Calculated properties

crystal; symmetry; case; functional; work function Φ [eV]
HgIn4As4Se; R3m; (0001) surface, ending in half a plane of Hg over As; r2SCAN+rVV10; 4.60
MnNb3S6(10-11) surface; #182; S-terminated, with Nb, S, S, Nb, S, S, Nb, S and Mn beneath; r2SCAN; 4.57
V3SiC; Cmcm; (010) surface, ending in 2 V over V; r2SCAN; 4.21
TmOsB4(100) surface; #55; B-terminated, with B beneath; r2SCAN; 4.78
Y10IrAl3; P63/mmc; (10-11) surface, ending in Y over 2 Al; r2SCAN; 3.17
Ta6SnSb(110) surface; #200; SnSb-terminated, with 2 Ta beneath; r2SCAN; 4.48
HoNiB4(110) surface; #139; B-terminated, with Ni beneath; r2SCAN; 5.04
Ba2CaOsO6(100) surface; #225; CaOsO4-terminated, with O beneath; r2SCAN; 3.75
Ca2Pd2Sb; C2/c; (110) surface, ending in 2 Ca over Pd; r2SCAN; 2.76
Ni2NbAl; Fm-3m; (111) surface, ending in Al over Ni; r2SCAN; 4.17
Sr10Bi4O3; I4/mmm; (001) surface, ending in Sr2O over SrBi; r2SCAN+rVV10; 3.03
skutterudite EuFe4P12(211) surface; -; P-terminated, with P and P beneath; r2SCAN; 5.16
HfVP(210) surface; #62; P-terminated, with Hf beneath; r2SCAN; 4.00
Heusler LuNi2Sn(100) surface; #225; terminated by 2 Ni, with LuSn beneath; r2SCAN; 4.40
Sr2IrO4(103) surface; #139; terminated by a half layer of O, with Sr beneath; r2SCAN; 4.89
CaYPd4In2; P-6m2; (10-11) surface, ending in Ca over Pd; r2SCAN; 3.01
YMgAl; P-62m; (11-21) surface, ending in 2 Al over 2 Y; r2SCAN; 3.93
Ba2AgAu3Zn4; P-4m2; (001) surface, ending in half a plane of Ba over Au; r2SCAN; 2.03
B2 GdCd(111) surface; -; terminated by a half layer of Cd, with Gd beneath; r2SCAN; 3.32
Sr2Sb; I4/mmm; (001) surface, ending in Sr over Sb; r2SCAN+rVV10; 1.91
TiGeSi(010) surface; #43; TiGeSi-terminated, with TiGeSi beneath; r2SCAN; 3.78
ordered Hf0.25Zr0.75C(100) surface; #221; Zr2C2-terminated, with HfZrC2 beneath; r2SCAN; 3.98
CaHf2Rh3(100) surface; #123; terminated by 3 Rh, with CaHf2 beneath; r2SCAN; 3.96
HoAu3Al7(0001) surface; #167; terminated by 3 Al, with Au3Al beneath; r2SCAN; 4.34
Ni2ZrSb(0001) surface; #194; Ni-terminated, with Sb beneath; r2SCAN; 4.38
C15 UMn2(100) surface; -; terminated by a half layer of Mn, with U beneath; r2SCAN; 3.69
La3SbO3; C2/m; (10-2) surface, ending in 2 O over LaO; r2SCAN; 2.82
LuCu5; F-43m; (110) surface, ending in 2 Cu over LuCu3; r2SCAN; 4.30
Nb2Zn3Al; R-3m; (01-12) surface, ending in half a plane of Nb over 2 Zn; r2SCAN; 4.13
SnV2O6(10-11) surface; #162; O-terminated, with O and V beneath; r2SCAN; 5.26
Ni3VTe2Se2(001) surface; #35; terminated by 2 Se, with 2 Ni beneath; r2SCAN; 5.29
filled skutterudite SrRu4Sb12(100) surface; -; SrSb4-terminated, with 4 Sb beneath; r2SCAN; 4.18